When monoclinic W2NiP3(100) (space group C2/m) (outermost layer P, subsurface W2P) is calculated with r2SCAN, the work function is 4.69 eV.